Calculations on the (1 1 0) face of Au₃SbSn₂ in C2/c, no. 15 (film thickness 13.1 Å) with r2SCAN yield a ⟨d_NN⟩ of 2.735 Å, an extent of the slab's atomic coordinates along the surface normal of 11.44 Å and a minimum interatomic distance of 2.653 Å.
With PBEsol, we obtain for Cu₂GeS₂Te in Imm2, no. 44 (remark: without LO-TO splitting) a highest phonon wavenumber at q = 0 (without LO–TO splitting) of 362 cm-1.
Calculations on YSc3Al3N7 in Cm with HSE06 yield a computed largest energy gap near the Fermi level of 1.657 eV and a computed E_gap (HOMO-LUMO) of 1.657 eV.
With LDA, we obtain for a Sc-for-vanadium substitution in magnesium metavanadate in C2/m, no. 12 (substitution level 1/6) (remark: doubtful: the run may have ended in a false, metastable or unconverged electronic or spin state) a net spin magnetization integrated over the cell of 0.000 Bohr magnetons and a maximum site-projected spin moment of 0.000 Bohr magnetons.
With HSE06, we obtain for a (110) film of Sr3Pd2Ge4 (about 8 Å thick (on the ordered crystal's own axes), with Ni for the outermost Pd) a computed band-gap energy of 0.00 eV.
Calculations on a neutral missing Ni atom in IrMnNiV in Pmmm, no. 47 (32-atom cell, chemical potentials of the pure elements) with PET-OMat-S (machine-learned potential) yield a formation enthalpy of 2.61 eV.
With r2SCAN, we obtain for the (101̄0) face of Ga₄Ge₂In₃ in P6̄2m, no. 189 (film thickness 18.8 Å) a density of states N(E) averaged over approximately E_F ± 0.2 eV of 0.383 states/eV per atom.
Calculations on the (0 1 0) face of Bi₂Cl₂MgMnS₄ in C2/m, no. 12 (film thickness 7.7 Å) with r2SCAN (remark: not the ground state) yield an EA of 3.86 eV.
Calculations on Br₅InK₄ in I4/m, no. 87 with HSE06 yield a cell volume per atom of 37.2 Å3/atom.
Calculations on CdIr₄Mo₁₁ in P1, no. 1 (intermediate pair configuration) with HSE06 yield a density of states N(E) averaged over approximately E_F ± 0.4 eV of 0.714 states/eV per atom.
With HSE06, we obtain for a neutral missing Te atom (site 6 of 8) in BeCd₂Te₈Zn₅ in R3m, no. 160 (supercell of 48 atoms) a computed largest energy gap near the Fermi level of 1.508 eV and a computed E_gap (HOMO-LUMO) of 1.508 eV.
With LDA, we obtain for the (0 1 0) face of AsBi₃Te₃ in P2₁/m, no. 11 (film thickness 10.8 Å) a workfunction of 4.77 eV.
With BEEF-vdW, we obtain for Ru₂Si₂Yb in I4/mmm, no. 139 a density of states N(E) averaged over approximately E_F ± 0.4 eV of 0.361 states/eV per atom.
With r2SCAN+D3(BJ), we obtain for a neutral missing Rh atom (next to 8 Rh and 4 Ru) in Pd₂Rh₅Ru in I4/mmm, no. 139 (supercell of 32 atoms) a density of states N(E) averaged over approximately E_F ± 0.4 eV of 1.323 states/eV per atom.
Calculations on a neutral Fe vacancy (site 1 of 3) in Fe7Ir in I4/mmm (32-atom cell) with PBEsol yield a mean outward relaxation of the nearest neighbours around the defect of -0.043 Å and a greatest distance moved by any host atom of 0.044 Å.
With vdW-DF-cx, we obtain for a Zn-for-In substitution in HfIn₄Mg₃ in C2/m, no. 12 (substitution level 1/16) a density of states N(E) averaged over approximately E_F ± 0.4 eV of 0.449 states/eV per atom.
Calculations on the (1 1 0) face of NiRuSc₂ in Fm3̄m, no. 225 (film thickness 6.7 Å) with PBEsol yield a density of states N(E) averaged over approximately E_F ± 0.2 eV of 0.691 states/eV per atom.
Calculations on the (100) surface of Rh3Sn in I4/mmm (4.0 Å film) with SevenNet-l3i5 (machine-learned potential) yield a surface energy σ of 1.47 J m⁻².
With M06-SX, we obtain for AgPS in Pnma, no. 62 a computed largest energy gap near the Fermi level of 1.076 eV and a computed E_gap (HOMO-LUMO) of 1.076 eV.
Calculations on the (0 1 0) face of ordered In₀.₂Ga₀.₈As₀.₂Sb₀.₈ in Cm, no. 8 (film thickness 4.3 Å) with r2SCAN yield an ionization energy of 5.09 eV.
Calculations on ordered Cu₂MgSi₀.₅Ge₀.₅Se₁.₅S₂.₅ in Cm, no. 8 with PET-OMAD-S+D3(BJ) (machine-learned potential) yield an incompressibility of 79 GPa.
With PBEsol, we obtain for LaPd₄Sn₂ in I4/mcm, no. 140 a minimum optical phonon frequency ω_min at the Γ point (imaginary modes negative) of 45.09 cm-1.
With PBEsol, we obtain for Li substituting for Ni in CoPtNiAl3 in P4/mmm (1 in 8) an energy of substitution of 1.02 eV.
Calculations on an In-for-Sn substitution (4-fold site) in Ru₃Sn₇ in Im3̄m, no. 229 (doped with 3.57% indium) with r2SCAN yield a lattice parameter along the a axis of 9.406 Å.